DFT results

PET-MAD-S 1.6 (machine-learned potential) gives the neutral S vacancy (site 6 of 8) in MoW2SnS8 (P3m1) (36-atom cell, chemical potentials of the pure elements) (remark: doubtful: it includes the strain energy of another functional's geometry) a formation energy of 2.96 eV.
SCAN gives the neutral H vacancy (next to 1 Fe) in FeMg2SrH8 (P-3m1) (36-atom cell, chemical potentials of the pure elements) (remark: doubtful: it includes the strain energy of another functional's geometry) a formation energy of 1.46 eV.
PET-OMat-S (machine-learned potential) predicts that NiZrSi2 (Pmn2_1) (remark: without LO-TO splitting) has a highest zone-center phonon of 404 cm⁻¹.
GGA-PBE predicts that a Si-on-Ge substitution in HfGeO4 (Cmmm) (substituted fraction x = 1/4) has a lattice constant a of 6.523 Å, a lattice constant b of 6.672 Å, a lattice constant c of 3.056 Å, a mean distance from the doped site to its 6 nearest neighbours of 1.858 Å and a change in volume per atom of -2.060 %.